DFT results

monoclinic LuTaO4 (space group P2/c, #13), P_O defect (4-fold site), 1 in every 16 substituted by hybrid DFT (HSE06) → substitution energy 7.58 eV
Hf2GeN (space group P63/mmc) by DFT-PBEsol → density of electronic states g(E) within roughly 0.4 eV on either side of the Fermi level 0.375 states/eV per atom
beta-Cr2N (space group P-31m, #162), As_N defect (site 1 of 2), 11.1% As substitution by hybrid DFT (HSE06) → density of electronic states g(E) within roughly 0.4 eV on either side of the Fermi level 0.408 states/eV per atom
trigonal Pb6S2Se3Te (space group P-3m1, #164), neutral V_S defect, 36-atom cell, chemical potentials of the pure elements by optB88-vdW → defect formation energy 2.39 eV
hexagonal Ti4SbN2S (space group P-6m2, #187) by DFT (LDA) → density of electronic states g(E) within roughly 0.4 eV on either side of the Fermi level 0.494 states/eV per atom
orthorhombic Sc5BiTe4 (space group Immm, #71) by DFT-PBEsol → calculated energy band gap 0.00 eV
RbHS (space group R3m), (11-20) surface, 7.7 Å film by HSE12s → E_vac − E_CBM 1.48 eV
tetragonal Zr2Sn (space group I4/mcm, #140), neutral V_Zr defect, supercell of 24 atoms, under zirconium-rich conditions by PET-MAD-S 1.6 (machine-learned potential) → defect formation energy 3.28 eV
rhombohedral Co2Pt2Ni3 (11-20) (space group R-3m, #166), 3.9 Å slab by r2SCAN+rVV10 → calculated energy band gap 0.00 eV
trigonal TiMo2SiC4 (11-20) (space group P3m1, #156), 8.3 Å slab by DFT (r2SCAN) → surface energy σ 1.86 J m⁻²
trigonal NbTi5C6 (space group P-3m1, #164), W_Ti defect (site 1 of 3), 1 in every 20 substituted by DFT (r2SCAN) → substitution energy 1.35 eV
hexagonal Hf3Co2Au3 (10-10) (space group P-62m, #189), 18.0 Å slab by DFT (r2SCAN) → density of electronic states g(E) within roughly 0.2 eV on either side of the Fermi level 0.575 states/eV per atom
Cs2TcF6 (space group P-3m1), (11-20) surface, 6.2 Å film by DFT-PBEsol → calculated energy band gap 0.00 eV
triclinic ZrMo3S7Cl (space group P1, #1), dopant pair: middle by r2SCAN-L (remark: doubtful: it includes the strain energy of another functional's geometry) → pair binding energy (negative = bound) 0.426 eV
UPb2 (space group Cmmm), (100) surface, 4.5 Å film by SevenNet-0 (machine-learned potential) → surface energy σ 0.34 J m⁻²
Ca3Ir2Ga (space group R-3c), neutral Ir vacancy, 24-atom cell by DFT (LDA) → density of electronic states g(E) within roughly 0.4 eV on either side of the Fermi level 0.543 states/eV per atom